Relaxed structures from a DFT study of these cases:
- La on Si's site with added H near the interface of nitrided SiO2 on the polar faces of 4H-SiC
- La on Si's site near the interface of nitrided SiO2 on the polar faces of 4H-SiC

They can include metastable forms and reference structures, such as a clean host or a free molecule. Learned potentials proposed many of the starting structures, and made any amorphous part.

A periodic cell (C83H4LaN13O62Si121, charge -2), relaxed in r2SCAN:
284
Lattice="11.0972 0 0 -0.4268 11.089 0 -0.4669 -0.38 26.8402" pbc="T T T"
C 7.976 0.717 0.524
C 2.011 2.074 0.708
C 6.326 6.535 0.746
C 3.274 7.301 0.685
C 0.197 7.965 0.674
C 10.117 2.955 0.783
C 1.202 5.074 0.849
N 5.39 9.58 0.849
N 4.989 1.392 0.901
N 7.078 3.626 0.946
N 8.361 8.801 0.868
N 2.435 10.265 0.926
N 10.53 10.986 0.879
N 4.177 4.3 0.956
N 9.237 5.842 0.983
Si 7.089 10.021 1.246
Si 9.717 1.149 1.301
Si 6.665 1.919 1.335
Si 5.012 7.87 1.28
Si 1.981 8.566 1.326
Si 10.032 9.305 1.288
Si 1.562 0.338 1.358
Si 3.744 2.604 1.357
Si 0.749 3.349 1.42
Si 8.76 4.154 1.417
Si 5.826 4.794 1.425
Si 2.929 5.53 1.422
Si 8.035 7.093 1.396
Si 4.124 10.773 1.355
Si -0.171 6.267 1.455
C 1.562 0.394 3.234
C 9.667 1.15 3.195
C 6.694 1.872 3.217
C 3.697 2.607 3.242
C 4.977 7.79 3.187
C 1.978 8.513 3.215
C 10.11 9.255 3.192
C 7.112 10.045 3.166
C 4.126 10.749 3.233
C 0.729 3.351 3.276
C 8.813 4.107 3.274
C 5.839 4.848 3.282
C 2.867 5.581 3.28
C -0.134 6.305 3.296
C 7.963 7.074 3.26
Si 8.82 10.503 3.836
Si 6.26 0.157 3.87
Si 3.27 0.884 3.886
Si 0.284 1.62 3.878
Si 8.388 2.372 3.874
Si 5.412 3.108 3.883
Si 2.437 3.846 3.905
Si 10.528 4.58 3.909
Si 7.539 5.346 3.912
Si 4.567 6.08 3.902
Si 1.575 6.803 3.903
Si 9.673 7.553 3.893
Si 6.683 8.313 3.854
Si 3.694 9.023 3.863
Si 0.707 9.755 3.87
C 8.816 10.496 5.73
C 6.259 0.155 5.762
C 3.272 0.889 5.768
C 0.281 1.624 5.756
C 8.388 2.374 5.753
C 5.418 3.116 5.756
C 2.43 3.853 5.776
C 10.524 4.591 5.773
C 7.537 5.343 5.784
C 4.562 6.081 5.782
C 1.57 6.807 5.784
C 9.667 7.549 5.765
C 6.676 8.297 5.754
C 3.693 9.021 5.761
C 0.71 9.754 5.755
Si 1.563 0.389 6.41
Si 9.665 1.134 6.374
Si 6.685 1.881 6.402
Si 3.718 2.617 6.391
Si 0.71 3.358 6.388
Si 8.813 4.102 6.397
Si 5.834 4.84 6.417
Si 2.858 5.578 6.415
Si -0.149 6.322 6.403
Si 7.961 7.066 6.412
Si 4.975 7.803 6.42
Si 1.987 8.532 6.423
Si 10.098 9.267 6.393
Si 7.11 10.013 6.399
Si 4.123 10.749 6.414
C 9.65 1.134 8.226
C 3.732 2.623 8.241
C 0.701 3.374 8.241
C 1.559 0.392 8.28
C 6.676 1.887 8.279
C 8.807 4.109 8.262
C 5.831 4.84 8.299
C 2.862 5.58 8.289
C -0.155 6.331 8.271
C 7.961 7.06 8.297
C 4.973 7.797 8.306
C 1.985 8.531 8.303
C 10.096 9.259 8.257
C 7.106 10.003 8.282
C 4.121 10.747 8.294
Si 10.079 2.852 8.848
Si 10.921 -0.098 8.906
Si 7.947 0.645 8.906
Si 4.967 1.383 8.932
Si 2.019 2.141 8.858
Si 7.115 3.607 8.931
Si 4.127 4.334 8.949
Si 1.142 5.121 8.881
Si 9.25 5.822 8.928
Si 6.255 6.565 8.945
Si 0.275 8.05 8.942
Si 8.4 8.788 8.94
Si 3.264 7.305 8.965
Si 5.395 9.52 8.957
Si 2.412 10.255 8.994
C 2.099 2.397 10.608
C 10.083 2.843 10.697
C 1.139 5.201 10.742
C 10.242 10.918 10.679
C 7.867 0.649 10.773
C 4.949 1.386 10.832
C 7.134 3.609 10.827
C 9.259 5.813 10.829
C 6.265 6.56 10.838
C 8.374 8.747 10.838
C 2.505 10.153 10.824
C 4.177 4.369 10.86
C 3.269 7.275 10.867
C 0.264 8.054 10.851
C 5.41 9.497 10.859
Si 0.727 3.449 11.121
Si 9.571 1.115 11.37
Si 6.649 1.884 11.439
Si 3.699 2.653 11.446
Si 8.874 4.067 11.439
Si 7.97 7.044 11.445
Si 10.072 9.286 11.449
Si 5.872 4.845 11.472
Si 2.85 5.564 11.477
Si -0.139 6.33 11.488
Si 4.971 7.769 11.494
Si 1.983 8.532 11.496
Si 7.101 10.003 11.451
Si 4.106 10.73 11.485
La 1.348 0.637 12.04
C 0.762 3.377 12.876
C 9.646 1.098 13.2
C 6.687 1.889 13.312
H 0.291 2.458 13.255
C 8.011 7.054 13.318
C 7.106 9.988 13.341
C 3.682 2.583 13.425
C 8.933 4.046 13.366
C 5.912 4.835 13.381
C 2.841 5.515 13.396
C -0.124 6.268 13.448
C 4.968 7.725 13.421
C 1.963 8.514 13.43
C 10.169 9.336 13.419
C 4.125 10.726 13.438
Si 8.476 2.311 13.873
Si 2.25 3.751 13.904
Si -0.33 4.395 13.938
Si 7.673 5.312 13.922
Si 8.825 10.563 13.897
Si 6.286 0.163 13.965
Si 5.448 3.124 13.986
Si 4.558 5.968 14.03
Si 9.698 7.598 13.974
Si 6.699 8.262 13.97
Si 3.685 8.979 13.978
Si 1.572 6.716 14.085
Si 3.382 0.892 14.294
Si 0.752 9.74 14.345
C 1.65 0.432 14.444
C 0.953 3.538 15.281
Si 0.542 1.524 15.507
O 8.475 2.181 15.529
H 6.71 8.252 15.454
O 7.903 5.425 15.555
O 3.493 8.848 15.614
O 8.618 10.671 15.559
N 6.44 0.419 15.721
O 4.554 5.686 15.685
N 9.514 7.716 15.709
N 5.521 3.159 15.761
O 3.87 1.047 15.857
N 1.633 6.667 15.894
N 0.757 9.229 16.021
Si 8.076 0.74 16.171
H 1.059 3.837 16.328
Si 5.313 1.54 16.375
Si 8.965 6.262 16.434
Si 2.175 8.27 16.365
Si 5.031 4.512 16.713
O 10.304 5.35 16.731
Si -0.625 8.636 16.815
Si 0.593 6.117 17.188
O 8.064 0.86 17.767
O 3.917 3.901 17.789
O 6.084 5.19 17.761
O 8.229 6.729 17.775
O -0.004 7.512 17.829
O 2.683 8.169 17.884
O 9.755 9.571 17.934
O 5.196 1.636 18.008
Si 6.87 6.354 18.536
O 1.148 5.522 18.634
Si 4.078 2.586 18.734
O 5.974 7.698 18.687
O 0.309 0.6 18.868
O 2.651 1.835 18.881
Si 7.672 0.398 19.248
O 2.058 10.284 19.269
O 6.066 10.357 19.303
Si 10.024 10.432 19.261
Si 2.512 8.738 19.364
Si 1.796 0.64 19.508
Si 5.569 8.861 19.733
O 9.029 -0.23 19.841
O 7.414 5.827 19.965
Si 0.679 6.31 20.012
O 3.983 8.786 20.036
O 7.418 1.736 20.125
O 10.136 6.199 20.139
O 1.472 7.749 20.133
O 4.572 2.882 20.244
O -0.366 9.771 20.608
Si 8.791 5.521 20.756
O 8.914 3.893 20.864
O 1.556 0.779 21.129
O 6.289 8.47 21.124
Si 7.91 2.706 21.331
O 1.169 5.585 21.396
Si 5.108 2.636 21.738
Si 0.257 10.669 21.824
O 6.54 3.38 21.904
O 5.407 1.082 22.125
O 8.567 6.13 22.23
O 7.657 10.411 22.193
O 8.64 1.843 22.497
Si 6.636 9.211 22.497
O 10.582 0.133 22.743
O 3.985 3.129 22.777
O 1.264 9.887 22.828
Si 9.017 0.351 23.002
Si 1.274 5.772 22.99
O 5.322 9.82 23.207
O 2.32 6.927 23.427
Si 5.285 0.243 23.505
Si 7.718 6.601 23.496
O 7.315 8.152 23.465
O 1.822 4.381 23.581
O 6.387 5.691 23.66
O -0.116 6.133 23.721
O 3.732 0.218 23.878
Si 3.178 3.667 24.056
Si 2.043 10.358 24.173
O 8.676 0.039 24.574
O 4.573 7.317 24.643
O 6.168 0.866 24.732
O 4.194 4.684 24.797
Si 5.286 5.87 24.82
O 8.622 6.532 24.813
Si 2.978 7.519 24.773
O 2.577 9.056 24.941
O 1.507 0.138 25.125
O 2.646 2.528 25.071
Si 10.118 6.059 25.09
O -0.059 2.165 25.194
O 8.264 2.386 25.328
O 9.982 4.474 25.442
Si 7.616 0.875 25.498
Si 1.413 1.658 25.684
Si 9.729 2.92 25.812
O 2.529 6.697 26.103
O -0.293 7.162 26.099
O 6.121 5.904 26.192
H 0.786 4.698 26.6

A periodic cell (C83H4LaN13O62Si121, charge -1, net moment 1 μB), relaxed in r2SCAN:
284
Lattice="11.0972 0 0 -0.4268 11.089 0 -0.4669 -0.38 26.8402" pbc="T T T"
C 7.983 0.717 0.53
C 2.018 2.073 0.712
C 6.334 6.536 0.749
C 3.281 7.303 0.687
C 0.204 7.966 0.677
C 10.124 2.956 0.787
N 4.998 1.393 0.907
C 1.209 5.074 0.852
N 8.369 8.803 0.874
N 5.399 9.582 0.854
N 2.443 10.266 0.93
N 10.538 10.988 0.885
N 7.087 3.626 0.951
N 4.186 4.301 0.96
N 9.244 5.843 0.989
Si 7.098 10.022 1.247
Si 9.724 1.151 1.303
Si 6.674 1.919 1.336
Si 5.02 7.871 1.278
Si 1.989 8.568 1.326
Si 10.04 9.306 1.289
Si 1.57 0.339 1.359
Si 3.752 2.604 1.357
Si 0.757 3.349 1.42
Si 8.768 4.155 1.418
Si 5.834 4.795 1.425
Si 2.938 5.531 1.42
Si 8.042 7.094 1.397
Si 4.133 10.774 1.355
Si -0.164 6.268 1.456
C 1.571 0.394 3.239
C 9.676 1.152 3.2
C 6.703 1.873 3.222
C 3.707 2.607 3.246
C 4.986 7.791 3.189
C 1.986 8.514 3.219
C 10.119 9.257 3.197
C 7.121 10.046 3.171
C 4.136 10.751 3.238
C 0.738 3.352 3.28
C 8.821 4.107 3.279
C 5.849 4.848 3.286
C 2.876 5.581 3.282
C -0.126 6.306 3.3
C 7.971 7.075 3.265
Si 8.829 10.504 3.838
Si 6.271 0.159 3.87
Si 3.279 0.885 3.886
Si 0.294 1.621 3.879
Si 8.397 2.373 3.876
Si 5.423 3.108 3.884
Si 2.447 3.847 3.903
Si 10.536 4.581 3.907
Si 7.548 5.347 3.912
Si 4.577 6.081 3.899
Si 1.584 6.803 3.899
Si 9.681 7.555 3.893
Si 6.692 8.316 3.855
Si 3.704 9.024 3.86
Si 0.715 9.756 3.869
C 8.826 10.499 5.737
C 6.271 0.157 5.766
C 3.282 0.889 5.773
C 0.292 1.625 5.763
C 8.399 2.374 5.761
C 5.431 3.115 5.763
C 2.441 3.852 5.778
C 10.533 4.593 5.776
C 7.547 5.345 5.789
C 4.574 6.083 5.783
C 1.579 6.805 5.782
C 9.676 7.553 5.768
C 6.686 8.302 5.762
C 3.704 9.021 5.763
C 0.719 9.754 5.761
Si 1.573 0.388 6.41
Si 9.675 1.135 6.375
Si 6.698 1.88 6.407
Si 3.73 2.618 6.387
Si 0.719 3.361 6.384
Si 8.822 4.104 6.396
Si 5.845 4.842 6.415
Si 2.87 5.579 6.407
Si -0.141 6.325 6.395
Si 7.97 7.069 6.411
Si 4.986 7.804 6.418
Si 1.997 8.527 6.413
Si 10.107 9.27 6.393
Si 7.122 10.018 6.404
Si 4.137 10.749 6.406
C 9.664 1.136 8.236
C 3.747 2.624 8.242
C 0.711 3.378 8.244
C 1.573 0.388 8.293
C 6.693 1.882 8.297
C 8.815 4.11 8.268
C 5.84 4.841 8.302
C 2.876 5.579 8.282
C -0.15 6.337 8.266
C 7.97 7.063 8.302
C 4.985 7.799 8.312
C 1.995 8.521 8.296
C 10.104 9.265 8.266
C 7.122 10.012 8.301
C 4.141 10.747 8.29
Si 2.034 2.145 8.843
Si 10.086 2.855 8.847
Si 10.928 -0.096 8.909
Si 7.973 0.652 8.932
Si 4.979 1.382 8.93
Si 7.121 3.609 8.931
Si 4.137 4.335 8.944
Si 1.154 5.135 8.863
Si 9.257 5.825 8.923
Si 6.264 6.565 8.944
Si 0.283 8.052 8.935
Si 8.408 8.788 8.942
Si 3.277 7.3 8.96
Si 5.411 9.52 8.957
Si 2.44 10.236 8.964
C 2.11 2.403 10.598
C 10.092 2.856 10.704
C 1.15 5.224 10.718
C 10.257 10.928 10.702
C 7.917 0.665 10.834
C 4.958 1.38 10.841
C 7.131 3.611 10.83
C 9.263 5.816 10.83
C 6.271 6.558 10.841
C 8.384 8.75 10.845
C 2.573 10.09 10.783
C 4.181 4.366 10.864
C 3.287 7.257 10.871
C 0.27 8.061 10.852
C 5.441 9.496 10.867
Si 0.744 3.47 11.068
Si 9.639 1.147 11.417
Si 6.658 1.89 11.45
Si 3.707 2.658 11.447
Si 8.865 4.073 11.428
Si 7.972 7.045 11.446
Si 5.872 4.847 11.476
Si 2.85 5.555 11.479
Si -0.136 6.335 11.476
Si 4.983 7.766 11.496
Si 2.001 8.499 11.484
Si 10.072 9.283 11.457
Si 7.123 10.007 11.464
Si 4.14 10.715 11.479
La 1.49 0.529 11.9
C 0.763 3.449 12.811
H 0.342 2.471 13.055
C 6.679 1.888 13.328
C 7.996 7.054 13.321
C 9.743 1.142 13.353
C 3.654 2.575 13.434
C 8.902 4.046 13.355
C 5.895 4.832 13.391
C 2.822 5.506 13.42
C -0.137 6.271 13.441
C 4.962 7.726 13.426
C 1.955 8.505 13.418
C 10.142 9.326 13.429
C 7.104 10.006 13.359
C 4.097 10.726 13.438
Si 8.433 2.34 13.919
Si 2.212 3.74 13.899
Si -0.382 4.408 13.885
Si 7.652 5.319 13.928
Si 6.258 0.166 13.978
Si 5.424 3.127 14.004
Si 4.546 5.968 14.048
Si 9.679 7.585 13.98
Si 6.691 8.262 13.982
Si 3.673 8.973 13.979
Si 8.808 10.54 13.954
Si 1.556 6.714 14.093
C 1.593 0.406 14.345
Si 3.341 0.888 14.303
Si 0.725 9.707 14.313
Si 0.256 1.529 14.875
C 0.76 3.428 15.2
H 6.706 8.255 15.465
O 8.447 2.185 15.571
O 7.911 5.412 15.555
O 3.479 8.849 15.61
O 8.589 10.682 15.607
N 6.395 0.421 15.73
O 4.55 5.69 15.698
N 9.504 7.709 15.709
N 5.483 3.151 15.772
O 3.814 1.034 15.864
N 1.624 6.663 15.899
N 0.746 9.232 15.998
Si 8.017 0.741 16.207
H 0.787 3.574 16.28
Si 5.255 1.535 16.391
Si 8.967 6.252 16.444
Si 2.163 8.274 16.37
Si 5.02 4.516 16.733
O 10.315 5.349 16.733
Si -0.635 8.638 16.811
Si 0.59 6.13 17.208
O 8.014 0.873 17.792
O 3.907 3.914 17.806
O 6.089 5.187 17.763
O 8.232 6.719 17.779
O -0.008 7.527 17.827
O 2.665 8.188 17.887
O 9.732 9.574 17.917
O 5.155 1.632 18.016
O 1.149 5.532 18.643
Si 6.874 6.35 18.55
O 5.984 7.697 18.693
O 0.326 0.578 18.799
Si 4.06 2.599 18.758
O 2.629 1.858 18.89
Si 10.026 10.434 19.244
Si 7.661 0.402 19.286
O 2.078 10.299 19.294
O 6.07 10.35 19.333
Si 2.51 8.745 19.378
Si 1.788 0.646 19.503
O 9.046 -0.199 19.835
Si 5.572 8.849 19.753
O 7.418 5.82 19.972
Si 0.683 6.309 20.034
O 3.985 8.769 20.038
O 7.409 1.744 20.15
O 10.139 6.196 20.144
O 1.467 7.753 20.137
O 4.572 2.891 20.256
O -0.361 9.777 20.586
Si 8.795 5.524 20.773
O 8.916 3.897 20.886
O 1.507 0.803 21.11
O 6.287 8.452 21.142
Si 7.907 2.714 21.357
O 1.177 5.582 21.408
Si 5.107 2.644 21.755
Si 0.245 10.673 21.817
O 6.538 3.391 21.922
O 5.407 1.09 22.134
O 8.569 6.151 22.236
O 7.64 10.421 22.181
O 8.64 1.845 22.513
Si 6.631 9.213 22.508
O 10.567 0.112 22.74
O 3.977 3.137 22.783
O 1.271 9.905 22.809
Si 9.006 0.345 23.005
Si 1.279 5.772 23.004
O 5.314 9.823 23.21
O 2.328 6.926 23.43
Si 5.283 0.246 23.513
Si 7.721 6.615 23.507
O 7.326 8.169 23.482
O 1.818 4.382 23.602
O 6.389 5.707 23.662
O -0.115 6.139 23.725
O 3.729 0.225 23.882
Si 3.18 3.672 24.07
Si 2.041 10.364 24.167
O 8.666 0.027 24.575
O 6.166 0.867 24.741
O 4.577 7.326 24.659
O 4.199 4.691 24.803
Si 5.29 5.877 24.825
O 8.625 6.536 24.823
Si 2.98 7.525 24.776
O 2.568 9.06 24.934
O 1.503 0.139 25.122
O 2.655 2.529 25.083
Si 10.12 6.061 25.094
O -0.054 2.168 25.197
O 8.27 2.381 25.333
O 9.984 4.476 25.447
Si 7.616 0.872 25.501
Si 1.418 1.658 25.685
Si 9.734 2.921 25.813
O 2.529 6.703 26.107
O -0.288 7.162 26.104
O 6.129 5.904 26.195
H 0.792 4.698 26.602

A periodic cell (C83H4LaN13O62Si121, charge -2), relaxed in r2SCAN:
284
Lattice="11.0972 0 0 -0.4268 11.089 0 -0.4669 -0.38 26.8402" pbc="T T T"
C 7.976 0.718 0.525
C 2.012 2.076 0.709
C 6.327 6.537 0.747
C 3.274 7.303 0.686
C 0.197 7.967 0.676
C 10.117 2.957 0.783
C 1.202 5.076 0.85
N 5.391 9.583 0.85
N 4.989 1.395 0.902
N 7.079 3.628 0.947
N 8.361 8.804 0.87
N 2.435 10.267 0.927
N 10.53 10.988 0.88
N 4.177 4.303 0.956
N 9.237 5.845 0.984
Si 7.09 10.023 1.248
Si 9.717 1.151 1.302
Si 6.666 1.921 1.335
Si 5.012 7.872 1.281
Si 1.981 8.569 1.327
Si 10.032 9.307 1.29
Si 1.562 0.34 1.359
Si 3.744 2.606 1.358
Si 0.75 3.351 1.421
Si 8.761 4.156 1.417
Si 5.826 4.796 1.425
Si 2.929 5.532 1.423
Si 8.035 7.095 1.397
Si 4.124 10.775 1.356
Si -0.171 6.269 1.457
C 1.562 0.396 3.235
C 9.667 1.153 3.196
C 6.694 1.875 3.217
C 3.697 2.61 3.242
C 4.976 7.792 3.188
C 1.978 8.515 3.216
C 10.11 9.257 3.194
C 7.112 10.047 3.168
C 4.126 10.752 3.234
C 0.729 3.354 3.277
C 8.813 4.109 3.275
C 5.839 4.851 3.282
C 2.867 5.584 3.281
C -0.134 6.308 3.298
C 7.964 7.076 3.262
Si 8.82 10.505 3.838
Si 6.26 0.16 3.87
Si 3.27 0.887 3.887
Si 0.284 1.623 3.879
Si 8.388 2.375 3.874
Si 5.412 3.111 3.884
Si 2.437 3.849 3.906
Si 10.528 4.583 3.91
Si 7.539 5.348 3.913
Si 4.566 6.082 3.903
Si 1.575 6.806 3.906
Si 9.673 7.556 3.896
Si 6.683 8.315 3.855
Si 3.693 9.026 3.864
Si 0.706 9.758 3.871
C 8.816 10.498 5.733
C 6.258 0.157 5.762
C 3.272 0.892 5.768
C 0.281 1.627 5.756
C 8.388 2.376 5.754
C 5.418 3.119 5.756
C 2.43 3.856 5.776
C 10.524 4.595 5.774
C 7.537 5.346 5.785
C 4.561 6.084 5.783
C 1.569 6.81 5.787
C 9.667 7.552 5.767
C 6.675 8.299 5.755
C 3.692 9.023 5.763
C 0.709 9.757 5.757
Si 1.563 0.392 6.41
Si 9.666 1.137 6.376
Si 6.684 1.884 6.401
Si 3.717 2.62 6.392
Si 0.71 3.361 6.389
Si 8.813 4.105 6.398
Si 5.834 4.843 6.418
Si 2.856 5.581 6.419
Si -0.149 6.324 6.407
Si 7.961 7.069 6.414
Si 4.974 7.805 6.421
Si 1.986 8.535 6.427
Si 10.098 9.27 6.396
Si 7.109 10.015 6.399
Si 4.121 10.751 6.414
C 9.651 1.138 8.232
C 3.731 2.627 8.24
C 0.702 3.377 8.239
C 1.56 0.397 8.279
C 6.675 1.889 8.277
C 8.807 4.112 8.263
C 5.831 4.843 8.299
C 2.86 5.582 8.291
C -0.155 6.333 8.274
C 7.961 7.064 8.3
C 4.971 7.799 8.308
C 1.983 8.535 8.308
C 10.097 9.263 8.262
C 7.104 10.004 8.283
C 4.118 10.749 8.294
Si 10.085 2.861 8.849
Si 10.928 -0.095 8.908
Si 7.943 0.647 8.897
Si 4.963 1.385 8.927
Si 2.016 2.147 8.863
Si 7.115 3.611 8.929
Si 4.125 4.337 8.95
Si 1.14 5.118 8.891
Si 9.251 5.824 8.931
Si 6.255 6.568 8.945
Si 0.275 8.049 8.948
Si 8.4 8.79 8.941
Si 3.26 7.308 8.969
Si 5.39 9.521 8.956
Si 2.407 10.262 9.002
C 2.099 2.402 10.608
C 10.084 2.849 10.699
C 1.137 5.198 10.746
C 10.255 10.926 10.686
C 7.858 0.647 10.772
C 4.946 1.387 10.824
C 7.131 3.611 10.825
C 9.259 5.813 10.832
C 6.265 6.564 10.839
C 8.377 8.752 10.841
C 2.492 10.171 10.835
C 4.177 4.374 10.858
C 3.265 7.283 10.87
C 0.261 8.053 10.86
C 5.405 9.5 10.859
Si 0.736 3.447 11.19
Si 9.561 1.123 11.301
Si 6.636 1.889 11.427
Si 3.699 2.657 11.44
Si 8.873 4.068 11.44
Si 7.973 7.045 11.447
Si 7.095 9.997 11.444
Si 5.87 4.849 11.471
Si 2.845 5.568 11.483
Si -0.136 6.322 11.501
Si 4.966 7.771 11.494
Si 1.977 8.544 11.504
Si 10.079 9.29 11.452
Si 4.098 10.734 11.484
La 1.338 0.694 12.088
C 0.777 3.269 12.918
C 9.551 1.079 13.173
C 6.661 1.882 13.304
C 8.016 7.054 13.32
C 7.096 9.986 13.339
C 3.693 2.58 13.412
C 8.929 4.034 13.365
C 5.915 4.836 13.38
C 2.855 5.519 13.394
C 4.969 7.728 13.422
C 1.956 8.517 13.439
C 10.169 9.335 13.432
C 4.12 10.723 13.44
C -0.122 6.237 13.454
H 10.5 1.484 13.565
Si 8.388 2.344 13.872
Si 2.245 3.736 13.867
Si -0.279 4.29 13.925
Si 7.679 5.311 13.922
Si 8.793 10.503 13.916
Si 6.271 0.158 13.968
Si 5.43 3.131 13.981
Si 4.558 5.97 14.029
Si 9.713 7.573 13.98
Si 6.696 8.252 13.97
Si 3.68 8.976 13.981
Si 1.572 6.7 14.086
Si 3.387 0.901 14.293
Si 0.754 9.746 14.369
C 1.647 0.448 14.495
C 1.078 3.571 15.343
O 8.481 2.177 15.516
H 6.715 8.258 15.455
Si 0.66 1.629 15.586
O 7.908 5.416 15.555
O 3.494 8.848 15.618
O 8.631 10.679 15.566
N 6.447 0.422 15.721
O 4.566 5.692 15.686
N 9.522 7.701 15.714
N 5.526 3.161 15.757
O 3.881 1.047 15.855
N 1.638 6.663 15.896
N 0.759 9.224 16.038
Si 8.078 0.743 16.175
Si 5.318 1.545 16.376
H 1.243 3.951 16.36
Si 8.977 6.242 16.435
Si 2.179 8.261 16.37
Si 5.033 4.514 16.712
O 10.312 5.329 16.736
Si -0.618 8.614 16.827
Si 0.603 6.093 17.187
O 8.068 0.871 17.767
O 3.921 3.898 17.787
O 6.087 5.185 17.765
O 8.24 6.712 17.775
O 0.005 7.489 17.834
O 2.693 8.16 17.887
O 9.754 9.549 17.942
O 5.204 1.639 18.008
Si 6.878 6.349 18.536
O 1.159 5.508 18.641
Si 4.083 2.586 18.734
O 5.989 7.698 18.681
O 0.322 0.579 18.859
O 2.659 1.826 18.88
Si 7.68 0.4 19.25
O 2.072 10.276 19.278
O 6.077 10.356 19.298
Si 10.031 10.42 19.262
Si 2.523 8.729 19.367
Si 1.805 0.63 19.507
Si 5.582 8.858 19.729
O 9.04 -0.224 19.837
O 7.417 5.827 19.968
Si 0.686 6.304 20.012
O 3.997 8.778 20.036
O 7.421 1.736 20.128
O 10.141 6.196 20.14
O 1.481 7.742 20.135
O 4.575 2.883 20.244
O -0.363 9.764 20.613
Si 8.796 5.521 20.758
O 8.917 3.893 20.866
O 1.557 0.776 21.125
O 6.304 8.471 21.119
Si 7.913 2.707 21.334
O 1.171 5.581 21.399
Si 5.109 2.637 21.739
Si 0.26 10.666 21.825
O 6.543 3.379 21.905
O 5.407 1.082 22.124
O 8.572 6.13 22.232
O 7.66 10.418 22.19
O 8.645 1.847 22.5
Si 6.643 9.214 22.493
O 10.585 0.133 22.742
O 3.985 3.13 22.777
O 1.267 9.887 22.829
Si 9.021 0.353 23.003
Si 1.276 5.772 22.992
O 5.325 9.819 23.2
O 2.322 6.929 23.427
Si 5.288 0.241 23.502
Si 7.723 6.604 23.496
O 7.325 8.157 23.463
O 1.824 4.383 23.587
O 6.39 5.697 23.659
O -0.114 6.133 23.724
O 3.735 0.216 23.878
Si 3.181 3.668 24.058
Si 2.046 10.358 24.175
O 8.679 0.039 24.575
O 4.574 7.319 24.645
O 6.172 0.864 24.729
O 4.2 4.684 24.796
Si 5.289 5.873 24.82
O 8.624 6.534 24.815
Si 2.979 7.52 24.774
O 2.577 9.057 24.944
O 1.509 0.14 25.125
O 2.65 2.529 25.072
Si 10.119 6.06 25.091
O -0.057 2.167 25.194
O 8.265 2.386 25.328
O 9.982 4.475 25.443
Si 7.618 0.874 25.498
Si 1.415 1.66 25.685
Si 9.73 2.921 25.813
O 2.53 6.697 26.104
O -0.292 7.164 26.1
O 6.123 5.907 26.192
H 0.786 4.701 26.601
